When Cs3RbCa4As2Sb2 (No. 107) is calculated with SevenNet-0+D3(BJ) (machine-learned potential), the bulk modulus is 18 GPa. When Mg3Ge2CN6 (C2/m) is calculated with DFT-r2SCAN, the ρ_calc is 3.550 g/cc, the mean distance to the closest neighbouring atom is 1.678 Å, the a-axis lattice constant is 5.642 Å, the b lattice parameter is 10.07 Å, the c-axis lattice parameter is 5.237 Å and the angle β between the conventional lattice vectors a and c is 98.74 °. When InGa3Sb4 (No. 156) is calculated with HSE12, the theoretical E_gap is 0.52 eV. Experimentally, Ga0.75In0.25Sb (alloy, F-43m) has a band gap of 0.5 eV (polycrystal, 300 K, electrical and optical). When Mg5S2SeTe2 (No. 8) is calculated with PET-OMat-S (machine-learned potential), the bulk modulus is 43 GPa. When InGaTe2 (No. 123) is calculated with DFT-PBEsol, the ρ0λ within the basal plane is 13.16 10⁻¹⁶ Ω m² and the bulk resistivity × MFP, c direction is 12.62 10⁻¹⁶ Ω m². We ran DFT-r2SCAN on MgSnF6 (No. 12) and found that its ρ_calc is 3.754 g/cc, its mean distance to the closest neighbouring atom is 1.968 Å, its b lattice parameter is 5.571 Å, its c-axis lattice parameter is 5.365 Å, its angle β between the conventional lattice vectors a and c is 125.1 ° and its average Sn-site bond length (6 nearest neighbors) is 1.967 Å. We ran PET-MAD-S 1.6 (machine-learned potential) on In4NP2As (No. 160) (4 GPa) and found that its lowest q = 0 optical phonon frequency ν_opt (minus sign if imaginary) is 33.22 cm-1. When Ta3Ge2Sn (No. 156) is calculated with HLE17, the density of states within about 0.4 eV of the Fermi energy is 0.711 states/eV per atom.